Computed values

orthorhombic ScLuS2BrCl [No. 25] was studied in rVV10, where its formation energy equals -2.17 eV per atom. Within optB88-vdW, rhombohedral intermetallic Ca2Rh3Co [No. 166] (remark: doubtful: it includes the strain energy of another functional's geometry) is found to have a formation energy of -0.43 eV per atom. Within r²SCAN, ZrTiRu [I4mm] is found to have a formation energy of -0.47 eV per atom. Na4Cl3Br [Pm-3m] was studied in MACE-MPA-0+D3(BJ) (machine-learned potential), where its formation energy equals -1.98 eV per atom. L12 Zn3Nb [No. 221] was studied in N12, where its formation energy equals -0.15 eV per atom. Within WC, ZrPdTe4 [P-3m1] (remark: doubtful: it includes the strain energy of another functional's geometry) is found to have a formation energy of -0.58 eV per atom. monoclinic Ag2SiTe3 [No. 14] was studied in r²SCAN, where its formation energy equals -0.10 eV per atom. Within MS1, trigonal Al3GaN2As2 [No. 156] is found to have a formation energy of -0.39 eV per atom. Within RPA@r2SCAN, monoclinic AgBSeS [No. 9] is found to have a formation energy of -0.26 eV per atom. CaAuZn3 [I4mm] was studied in PET-OMAD-S (machine-learned potential), where its formation energy equals -0.37 eV per atom. PtRhAl2 [I4/mmm] was studied in vdW-DF2, where its formation energy equals -0.94 eV per atom. Within GGA-PBEsol, cubic LiZrRhGe (lithium zirconium rhodium germanide) [No. 216] is found to have a formation energy of -0.79 eV per atom. Within MS-PBEl, tetragonal intermetallic Ta2NbSn2 [No. 127] is found to have a formation energy of 0.17 eV per atom. rhombohedral InKC2O6 [No. 148] was studied in GGA-PBEsol, where its formation energy equals -1.67 eV per atom. Within r²SCAN, NaIrTe2 [P-3m1] is found to have a formation energy of -0.62 eV per atom. cubic intermetallic MgZrAuPd [No. 216] was studied in WC, where its formation energy equals -0.68 eV per atom. Al2InGa [P4/mmm] was studied in HSE, where its formation energy equals 0.14 eV per atom. Within LDA, rhombohedral Ga4CdP4Se [No. 160] (remark: doubtful: it includes the strain energy of another functional's geometry) is found to have a formation energy of -0.39 eV per atom. Within BEEF-vdW, RbNa2As [R-3m] is found to have a formation energy of -0.35 eV per atom. Within SevenNet-l3i5 (machine-learned potential), monoclinic CsTl2TaO4 (cesium thallium tantalum oxide) [No. 8] is found to have a formation energy of -1.85 eV per atom. Within vdW-DF3-opt2, tetragonal SrGaN (strontium gallium nitride) [No. 129] is found to have a formation energy of -0.77 eV per atom. V5In [Cmmm] was studied in PET-MAD-S 1.6 (machine-learned potential), where its formation energy equals 0.02 eV per atom. Within r²SCAN, trigonal RbLiCdS2 (rubidium lithium cadmium sulfide) [No. 156] is found to have a formation energy of -1.22 eV per atom. Within optB88-vdW, TaMo3N4 [P-3m1] is found to have a formation energy of -0.92 eV per atom.